Computed values

Within r²SCAN+rVV10, a free-standing (0001) film of 6 cation layers cut from wurtzite (P63mc) GaN (2×2 cell, with 1 × (N³⁻ added on the positive face and N³⁻ taken off on the negative face) per 35 Å² cell) (remark: not checked against measurements; unsure, as the film's gap is nearly or fully closed in r2SCAN+rVV10) is found to have a specific surface energy (mean of both faces) of 3.03 J m-2, a total energy with respect to the bulk wurtzite structure (space group P63mc) of 554.3 meV per cation, a (E − E_bare)/N for N charge pairs placed on the film's surfaces of -2.073 eV and a vacuum level of the positively polarized surface relative to the negatively polarized surface of -1.10 eV.

the HfSSe-on-HfSe₂ bilayer with the HfSSe layer ordered Se-Hf-S upward, in the intermediate stacking midway between AbC AbC and AbC BcA (site order bottom to top, uppercase = anion, coherently strained layers) was studied in r²SCAN+rVV10 (remark: not checked against measurements), where its E − E(AbC AbC) equals 25.37 meV per unit cell, its distance from the top atomic plane of the lower layer to the bottom atomic plane of the upper layer equals 3.292 Å and its electrostatic potential of the top vacuum region relative to the bottom one equals 68.8 mV.

Within HSE06, Ta on Al's site in wurtzite AlN [P63mc] (charge -1, spin 3/2, about Cs symmetry, nucleus: Ta with 5 N at 2.08 to 2.79 Å, part of the defect and with the most spin) (remark: sensitive to the k-mesh) is found to have an integrated spin magnetization in the atom's Voronoi volume of 1.649 electrons, a spin-up minus spin-down s occupation in the atom's PAW sphere of 0.290 electrons, a p-orbital spin population in the atom's PAW sphere of 0.011 electrons, a d-orbital spin population in the atom's PAW sphere of 1.375 electrons and a f-electron spin density integrated over the atomic PAW sphere of 0.004 electrons.

Within HSE06, a near-interface V_O–N defect in the m-HfO₂(001)/a-SiO₂ stack (at a depth of 1.5 Å in monoclinic HfO₂ from interface 1) (remark: one site in one model; this method missed its lab check) is found to have an E(+2/0) − Ev, m-HfO₂ of 2.03 eV and an E(0/-1) − Ev, m-HfO₂ of 2.20 eV.

Within HSE06-D3(BJ)//r²SCAN+rVV10, the reaction AsH* → As* + H* (decomposition of an adsorbed fragment; the group's H moves to a surface Ge atom that is two bonds from its site) bridging the two atoms of one dimer (Ge and Ge) on otherwise clean Si(001)-2×1, with its top layer of Ge (2.36 nm² cell) (remark: r2SCAN+rVV10 missed its lab check on barriers; the path was followed in a higher electronic state) is found to have an activation energy Ea of 1.13 eV and a reverse activation energy of 0.78 eV.

Within LAK on r²SCAN geometries, an In atom (bonded to 6 O; 2.64 Å from the defect) at interstitial H (charge -1; as a hydroxyl; nearest metals In at 2.5 Å, In at 2.5 Å, Ga at 2.5 Å, Ga at 2.6 Å and In at 2.6 Å) in amorphous In-Ga oxide (In:Ga = 1:2) (remark: such values missed their lab check, which had only other elements; a learned potential made the glass; metals trap two of the electrons, and in HSE06 such forms are almost never as stable as charge +1) is found to have a ¹¹⁵In nuclear quadrupole coupling constant (C_Q) of 114 MHz.

W migration by the vacancy mechanism in ZrSi2 [Cmcm] (on Zr's site, paired with a vacancy of Zr, axes c < a < b) was studied in r²SCAN (remark: not checked against measurements), where its binding energy of the solute–vacancy pair (positive values mean binding) equals 0.45 eV.

Within optB88-vdW//rev-vdW-DF2, the elementary step Al(CH₃CH(CH₂)CH₃)F* → AlF* + CH₃CH(CH₂)CH₃* on Al-terminated D0_23 ZrAl₃(110) (remark: the same calculation in rev-vdW-DF2 missed its lab check) is found to have an activation barrier relative to the adsorbed reactant of 0.65 eV.

Within HSE06-D3//r²SCAN+rVV10, ZrCl₄ on an initially clean TiO₂(001) surface, anatase polymorph (undissociated, 0.78 molecules/nm²) (remark: not checked against measurements; the real surface's reconstruction is left out; the surface is metastable, as it has a lower form; a bond of the surface opens) is found to have an adsorption energy (negative if bound) of -4.48 eV.

Vanadium replacing Si in zinc-blende SiC (3C polytype, charge -1, spin 1, about Td symmetry, nucleus: Si with 4 C at 1.85 to 1.90 Å, 3.09 Å from the atom with the most spin, mean of 12 alike) was studied in HSE06, where its integrated spin magnetization in the atom's Voronoi volume equals 0.009 electrons, its spin-up minus spin-down s occupation in the atom's PAW sphere equals 0.003 electrons and its p-orbital spin population in the atom's PAW sphere equals 0.004 electrons.

the Si-O hydrolysis step in acidic wet etching of low-k OSG (modeled by the Si(CH₃)(OH)₂-OH cluster) with aqueous H₃O⁺ (with 3 extra explicit water molecules and 1 M etchant, via an associative route) was studied in DLPNO-CCSD(T)/CBS//B3LYP-D4 plus ωB97M-V/SMD solvation (remark: this method missed its lab check; in ωB97M-V/SMD it lies below a neighboring minimum, so is no barrier from that side; probably too high, as the hydronium must stay beside the bond), where its free energy of TS1 (Si–O formation with H transfer) relative to the isolated reactants at 25 °C equals 78.0 kJ/mol and its G(TS2) − G(separated reactants) for Si–O bond breaking with H transfer at 25 °C equals 74.2 kJ/mol.

An O atom (bonded to 3 Ga; 2.55 Å from the defect) at interstitial H (charge -1; as H on metal; nearest metals Zn at 1.7 Å, Ga at 1.7 Å, Ga at 2.7 Å, Zn at 2.8 Å and Zn at 3.1 Å) in amorphous gallium zinc oxide with an atomic Ga:Zn ratio of 1:2 was studied in LAK on r²SCAN geometries (remark: such values missed their lab check; a learned potential made the glass; usually not the lowest form at this charge), where its C_Q(¹⁷O) equals 5.03 MHz.

Al(CH₃CH(CH₂)CH₃)2(2,4-pentanedionate) adsorbed on a (110)-oriented RuAl substrate with a mixed Al/Ru terminating layer (acac: acetylacetonate) was studied in optB88-vdW//rev-vdW-DF2 (remark: the same calculation in rev-vdW-DF2 missed its lab check on binding energies), where its adsorption Gibbs free energy ΔG_ads(T, p) at T = 200 °C and p = 10 Pa, harmonic approximation equals -0.80 eV, its adsorption Gibbs free energy ΔG_ads(T, p) at T = 300 °C and p = 10 Pa, harmonic approximation equals -0.43 eV and its adsorption Gibbs free energy ΔG_ads(T, p) at T = 400 °C and p = 10 Pa, harmonic approximation equals -0.06 eV.

An S atom (bonded to H and C, and to 2 W of the surface) of intact adsorbed BuSH on uncovered (110) face of tungsten (0.88 nm⁻² coverage) was studied in r²SCAN+rVV10 (remark: at best metastable, as a reacted form is lower), where its S–H bond length equals 1.36 Å, its S–C bond length equals 1.85 Å, its minimum S–W bond distance to the substrate equals 2.42 Å, its longest S–W(surf) bond length equals 2.44 Å and its vertical position with respect to the top non-H surface atom prior to adsorption equals 2.0 Å.

The reaction Sc(C2H5)* + F* + C2H6(g) → Sc(C2H5)2* + HF(g) at a top Sc atom (originally bonded to 5 F) on fivefold site of ScF₃(100) (1.62 nm² surface cell) was studied in HSE06-D3(BJ)//r²SCAN+rVV10 (remark: not checked against measurements; includes a rearrangement of the surface), where its ligand uptake energy (negative = exothermic) equals 2.60 eV.

gaseous AlCl2(OH) (name: dichloro(hydroxo)aluminium) was studied in binary-encounter-Bethe (BEB) theory on G0W0 levels//ωB97X-D3(BJ) (remark: not checked against measurements), where its σ_ion (total, electron impact, 200 eV) equals 8.32 Å², its σ_ion (total, electron impact, 500 eV) equals 4.84 Å² and its σ_ion (total, electron impact, 1000 eV) equals 2.92 Å².

The reaction Zn-O + CH3OH → Zn-OCH3 + H-O of one molecule with one Zn-O bond in InGaZnO₄ with an amorphous structure (single site picked for low TS energy, d(Zn–O) = 1.97 Å, attacked Zn coordination 4 O, leaving O coordination 2 Zn + 2 In, angles to the bond at that O = 84°, 113°, 166°) was studied in r²SCAN+rVV10 (remark: a learned potential made the glass; the highest of 2 saddles; a higher saddle may lie on the way), where its theoretical zone-center band gap of the transition-state supercell equals 1.44 eV.

Within HSE06 on r²SCAN geometries, a Zn atom (with a share of the trapped electrons; neighbours O at 1.93, 2.08 and 2.11 Å; nearest metal Ga at 2.39 Å; 1.62 Å from the defect) at an O vacancy with one H 2.4 Å away (charge -1; as H on metal; the missing O was bonded to 1 Ga and 2 Zn; the metals nearest to the vacant site are Ga at 1.4 Å, Zn at 1.6 Å, Zn at 1.7 Å, Ga at 3.3 Å and Ga at 3.4 Å) in amorphous gallium zinc oxide with an atomic Ga:Zn ratio of 1:1 (remark: such values missed their lab check; a learned potential made the glass; metals trap two of the electrons) is found to have a ⁶⁷Zn quadrupole coupling C_Q (eQV_zz/h) of -29.6 MHz and an asymmetry parameter of the nuclear quadrupole interaction of 0.29.

The etch step (*O)2SiF2 + HF(g) + NH3(g) → (*O)SiF3 + *OH + NH3(g) (HF breaking the Si-O back bond, with NH3 as the proton's relay) on (0001)-oriented α-quartz (SiO₂) with surface fluorine at an areal density of 9.7 atoms/nm² (1.44 nm² surface cell) was studied in RPBE//r²SCAN+rVV10 (remark: r2SCAN+rVV10 missed its lab check on barriers; a barrierless path may exist; a higher saddle may lie on the way; the saddle covers only a later part of the step; the saddle covers only part of the step), where its reverse barrier height measured from the adsorbed product state equals 0.23 eV.

Within r²SCAN+rVV10, the NiAl(110) surface carrying 8.7 adsorbed oxygen atoms per nm², with no adsorbates beforehand (0.92 nm² surface cell) (remark: a rebuilt layer, which a real surface needn't reach) is found to have a total number of ruptured back bonds in the cell of 44.

Arᵢ diffusion in tetragonal RuO₂ [P4₂/mnm, No. 136] (highest-lying saddle configuration for diffusion in 3D, argon neighboured by 4 Ru and 6 O, host oxygen dislodged from lattice sites) was studied in r²SCAN (remark: run without spin, though r2SCAN would give the crystal moments), where its lower Ar vibrational frequency ħω normal to the jump path in a rigid host lattice equals 33 meV and its higher Ar vibrational frequency ħω normal to the jump path in a rigid host lattice equals 51 meV.

The nearest metal to an H on metal at an O vacancy holding one H (charge +1) in glassy In₂O₃ was studied in r²SCAN ΔSCF (remark: not checked against measurements; a learned potential made the glass; some sites include a lasting rearrangement of the glass), where its 1σ spread of the In 3d core-level binding-energy shift over 21 sites where that atom is In equals 0.21 eV.

A Ga atom (bonded to 5 O at 1.84 to 2.16 Å) in amorphous indium gallium oxide with an atomic In:Ga ratio of 2:1 (pristine structure from quench run 6) was studied in r²SCAN (remark: such values missed their lab check; a learned potential made the glass), where its ⁷¹Ga quadrupole coupling constant (C_Q) equals 17.2 MHz and its asymmetry parameter of the nuclear quadrupole interaction equals 0.11.

The reaction N-H* + Ta(OEt)5 → N-Ta(OEt)4* + EtOH (first ligand exchange) on β-phase Si₃N₄(0001) at coverages of 6.0 NH₂ nm⁻² and 6.0 NH nm⁻² (1.50 nm² supercell) was studied in r²SCAN+rVV10, where its vacuum-aligned highest occupied eigenvalue of the initial slab equals -4.24 eV, its vacuum-aligned lowest empty level of the slab before the surface reaction equals -0.54 eV and its μz(TS) − μz(initial surface) per cell with z pointing out of the surface equals 0.08 e Å.